* Al₄PAs₂Sb in Amm2: SevenNet-l3i5+D3(BJ) (machine-learned potential) G_VRH 27.75 GPa, Hill-averaged Young's modulus 72.80 GPa, Hill-averaged Poisson ratio 0.311, estimated Vickers hardness (empirical correlation) 4.191 GPa, polycrystalline longitudinal sound velocity 5.308 km s⁻¹, shear sound speed (polycrystalline) 2.778 km s⁻¹
* In₂Ga₃N₅ in C2: PBE+D3 V/N 13.3 Å³/atom
* Hf2Nb3CN4 in Immm: PBE DOS near EF (about ±0.2 eV) 0.413 states/eV per atom
* Ga3AlAs4 in P3m1, -1.5% uniaxial strain along [0001]: PBEsol E_strained − E_unstrained 2.296 meV per atom, uniaxial normal stress (compression negative) -2.120 GPa